Simulation summary

R-3m NaScO2(10-14) on Fd-3m Ge(100); r²SCAN+rVV10 with HSE06 band edges; hole barrier from NaScO2 into Ge -3.21 eV; electron barrier from Ge into NaScO2 1.91 eV
CdSe (100) [F-43m] covered by SrS (100) [Fm-3m]; r²SCAN+rVV10 with HSE06 band edges; hole barrier from SrS into CdSe -0.689 eV; electron barrier from CdSe into SrS 1.34 eV
LaOCl (001) [P4/nmm] covered by Tb2O2Te (103) [I4/mmm]; r²SCAN+rVV10 with HSE06 band edges (remark: 4f levels left out); hole barrier from Tb2O2Te into LaOCl 3.07 eV; electron barrier from LaOCl into Tb2O2Te -0.771 eV
F-43m GaAs(110) on Fm-3m K2SiF6(110); r²SCAN+rVV10 with HSE06 band edges; hole barrier from GaAs into K2SiF6 5.98 eV; electron barrier from K2SiF6 into GaAs -2.91 eV
R-3c LaAlO3(10-14) on P3221 SiO2(10-10); r²SCAN+rVV10 with HSE06 band edges; hole barrier from LaAlO3 into SiO2 1.77 eV; electron barrier from SiO2 into LaAlO3 -0.848 eV; vs lab value: the interface of SiO2 with LaAlO3: valence band offset 2.5 eV (LaAlO3's edge is the higher)
4H SiC (11-20) covered by TlBr (110) [Pm-3m]; r²SCAN+rVV10 with HSE06 band edges; hole barrier from TlBr into SiC -0.00513 eV; electron barrier from SiC into TlBr -1.30 eV
Ia-3 Gd2O3(110) on Fm-3m MgS(100); r²SCAN+rVV10 with HSE06 band edges (remark: 4f levels left out); hole barrier from Gd2O3 into MgS -2.13 eV; electron barrier from MgS into Gd2O3 -0.570 eV
I222 Ag2BaSnS4(001) on I41/a CaMoO4(112); r²SCAN+rVV10 with HSE06 band edges; hole barrier from Ag2BaSnS4 into CaMoO4 3.66 eV; electron barrier from CaMoO4 into Ag2BaSnS4 0.158 eV
CsF (100) [Fm-3m] covered by KCl (100) [Fm-3m]; r²SCAN+rVV10 with HSE06 band edges; hole barrier from KCl into CsF 1.59 eV; electron barrier from CsF into KCl 0.843 eV
SrGa2Te4 (010) [Cccm] covered by TiO2 (110) [P4_2/mnm]; r²SCAN+rVV10 with HSE06 band edges; hole barrier from TiO2 into SrGa2Te4 -2.97 eV; electron barrier from SrGa2Te4 into TiO2 -0.445 eV
BaCu2O2 (001) [I4_1/amd] covered by PbZrO3 (001) [Pbam]; r²SCAN+rVV10 with HSE06 band edges; hole barrier from PbZrO3 into BaCu2O2 -0.639 eV; electron barrier from BaCu2O2 into PbZrO3 0.310 eV
Bi2SiO5 (100) [Cmc2_1] covered by SrTiN2 (001) [P4/nmm]; r²SCAN+rVV10 with HSE06 band edges; hole barrier from SrTiN2 into Bi2SiO5 1.71 eV; electron barrier from Bi2SiO5 into SrTiN2 -0.113 eV